Computed values

## freestanding Hf0.5Zr0.5O2 membrane with (-111) faces and 5 cation layers, derived from the monoclinic P21/c polymorph, Hf and Zr on alternating planes, each surface covered with 1 H2O per 44 Å² cell
r²SCAN+rVV10 results
remark: not checked against measurements; sensitive to the arrangement of H
average bond length d_avg of O coordinated to 3 metal atoms at the surface with lower E_vac: 2.13 Å
mean Bader charge on O atoms coordinated by 3 cations on the lower-vacuum-level face: -1.31 e
average bond length d_avg of O coordinated to 4 metal atoms at the surface with lower E_vac: 2.19 Å
mean Bader charge on O atoms coordinated by 4 cations on the lower-vacuum-level face: -1.35 e
mean bond distance of OH bridging 2 cations on the side with the lower vacuum level: 2.24 Å
average partial charge (Bader) on OH attached to 2 cations on the face where the vacuum level is lower: -0.70 e

## slab model of the tetragonal HfO2 (112) surface (P42/nmc, free-standing, 8 cation layers), hkl in the 3.6 × 3.6 × 5.2 Å cell setting, 1 H2O/36 Å² adsorbed on each face
r²SCAN+rVV10 results
remark: not checked against measurements; it may have no barrier to the lower form; sensitive to the arrangement of H; only metastable
average bond length d_avg of O coordinated to 3 metal atoms at the surface with lower E_vac: 2.09 Å
mean Bader charge on O atoms coordinated by 3 cations on the lower-vacuum-level face: -1.30 e
mean d(cation–OH) for OH bonded to 1 cation on the face with lower E_vac: 1.95 Å
mean Bader charge on OH coordinated to 1 cation on the lower-vacuum-level side: -0.63 e

## a free-standing (101) film of 3 cation layers cut from tetragonal (P42/nmc) ZrO2, indexed on a 3.6 × 3.6 × 5.2 Å cell, bare
r²SCAN+rVV10 results
remark: not checked against measurements
mean surface M–(μ_3-O) bond distance: 2.24 Å
⟨q_Bader⟩ of surface O_3c: -1.34 e
mean surface M–(μ_4-O) bond distance: 2.21 Å
⟨q_Bader⟩ of surface O_4c: -1.34 e